RPBE//r2SCAN+rVV10 gives the removal of one surface atom as AlBr3(g) on hydroxylated α-Al$_{2}$O$_{3}$(0001) with 15.3 bridging OH/nm², after substitution of 5.1 OH/nm² by Br (periodic surface cell, 1.37 nm² in area) (remark: not checked against measurements; a rebuilt layer, which a real surface needn't reach; an upper bound) a removal energy (at the easiest site found, with any ligands taken from the surface) of 0.97 eV. r2SCAN+rVV10 predicts that the removal of one surface atom as GeCl2(g) on Ge(111), each top Ge atom capped by one Cl, after adsorption of 1.6 Cl nm⁻² (periodic surface cell, 1.25 nm² in area) (remark: not checked against measurements; a rebuilt layer, which a real surface needn't reach; an upper bound) has a removal energy (at the easiest site found, with any ligands taken from the surface) of 1.36 eV.